{"formula": "Au3BiSr2", "sg": "Fmmm, #69", "case": "neutral Au vacancy defect (site 1 of 2), 36-atom supercell, elemental reference states", "xc": "HSE06", "remark": "doubtful: it includes the strain energy of another functional's geometry", "ΔEf [eV]": 0.93}
{"formula": "Cl2FrK", "sg": "R-3m, #166", "case": "neutral Li interstitial, supercell of 28 atoms", "xc": "mTASK", "max. atomic spin moment ms [Bohr magnetons]": 0.038}
{"formula": "niobium tetratelluride", "sg": "P4/mcc, #124", "xc": "HISS+SOC", "calculated band-gap energy [eV]": 0.00, "expt.": "band gap = 0 eV (metallic, no gap)"}
{"formula": "ordered PbS0.2Se0.6Te0.2(1 0 0) slab", "sg": "I4mm, #107", "case": "film thickness 6.5 Å", "xc": "BLYP", "electron affinity [eV]": 3.69}
{"formula": "ordered Mg0.25Zn0.75CN2", "sg": "R-3m, #166", "xc": "PET-OMat-S (machine-learned potential)", "elastic stiffness constant C44 [GPa]": 10.82, "ω_max(Γ) of the simulation cell [1/cm]": 2076, "enthalpy of mixing ΔH_mix from the R-3m end members MgCN2 and ZnCN2 [meV atom⁻¹]": 0.219, "VRH Poisson's ratio": 0.359}
{"formula": "CdHg2SeTe2(1 0 0) slab", "sg": "Cmc21, #36", "case": "film thickness 13.5 Å", "xc": "r2SCAN", "valence band maximum below the vacuum level [eV]": 5.46}
{"formula": "AlCTa2 MAX phase(10-10) slab", "sg": "P63/mmc, #194", "case": "film thickness 8.0 Å", "xc": "PET-OMat-S (machine-learned potential)", "surface energy γ [J/m²]": 2.79}
{"formula": "Al4CoIrNi2", "sg": "I4mm, #107", "case": "neutral Ni vacancy defect (14-fold site), supercell of 32 atoms", "xc": "HSE06", "density of states within about 0.4 eV of the Fermi energy [states/eV per atom]": 0.186, "spin polarization near EF [%]": 21.09, "net μ_spin per cell [Bohr magnetons]": 7.918, "max. atomic spin moment ms [Bohr magnetons]": 1.516}
{"formula": "ordered Ta0.5Nb0.5Au2", "sg": "Cmmm, #65", "xc": "AM05", "density of states within about 0.4 eV of the Fermi energy [states/eV per atom]": 0.354}
{"formula": "B4La3", "sg": "Immm, #71", "case": "neutral B vacancy defect (site 1 of 2), 35-atom cell, B-rich growth conditions", "xc": "r2SCAN", "ΔEf [eV]": 1.90}
{"formula": "NpCl3", "sg": "P63/m", "xc": "LDA+U+SOC", "max. atomic spin moment ms [Bohr magnetons]": 3.541, "largest orbital moment magnitude on any atom [Bohr magnetons]": 2.669}
{"formula": "InPt2Sr2(0 1 0) slab", "sg": "C2/c, #15", "case": "film thickness 8.9 Å", "xc": "GAM", "remark": "doubtful: it includes the strain energy of another functional's geometry", "surface energy γ [J/m²]": 0.76}
{"formula": "ordered Cs0.5K0.5O", "sg": "C2/c, #15", "xc": "HSE06", "calculated widest gap in the density of states around EF [eV]": 3.375, "calculated energy gap between occupied and unoccupied states [eV]": 3.375}
{"formula": "ordered Ga0.4Al0.6As", "sg": "C2, #5", "case": "neutral Al vacancy defect (site 2 of 2), supercell of 40 atoms", "xc": "LDA", "remark": "doubtful: the moment doesn't fit the electron count, so bands are partly filled on this k-mesh", "calculated widest gap in the density of states around EF [eV]": 1.008, "calculated energy gap between occupied and unoccupied states [eV]": 0.000}
{"formula": "ordered Ta0.5Nb0.5W(1 1 0) slab", "sg": "P4/mmm, #123", "case": "film thickness 6.8 Å", "xc": "HSE06", "calculated band-gap energy [eV]": 0.00}
{"formula": "IrLa4O7", "sg": "C2/m, #12", "case": "Ba atom occupying a La lattice site (8-fold site), substituted fraction x = 1/12", "xc": "HSE06", "remark": "doubtful: the k-points may have missed a band edge, or a crossing of bands", "density of states within about 0.4 eV of the Fermi energy [states/eV per atom]": 0.096}